Calculated properties

- reaction Al(CH3)(Cp)* → Al(CH3)* + (Cp)* on Al/Ir-terminated IrAl(110): harmonic transition-state theory on rev-vdW-DF2 (remark: this method missed its lab check on barriers) log10 of the rate constant of the forward reaction in s⁻¹ at 200 °C 8.9, log10 of the rate constant of the forward reaction in s⁻¹ at 300 °C 9.7, log10 of the rate constant of the forward reaction in s⁻¹ at 400 °C 10.3, base-10 logarithm of the per-site reverse rate constant in s⁻¹ at 300 °C and unit coverages 9.4
- NiAl3 in Pnma, hop of a host Ni atom into an adjacent Ni vacancy, d = 3.77 Å, Δ(x, y, z) = (0.5, 0, -0.39) in fractional coordinates: r2SCAN + a wind-force scattering model (remark: this method missed its lab check; its sign is often wrong in transition metals; the jump passes through an intermediate minimum) wind effective charge–resistivity product K for current along the hop direction (negative if the atom is pushed with the electrons) -260 μΩ cm, wind effective valence times resistivity, K, for current flow parallel to a (negative sign for a wind force along the electron flow) -280 μΩ cm, electron-wind coefficient K = Z*_wind ρ for current along c (negative for a push along the electron flow) -197 μΩ cm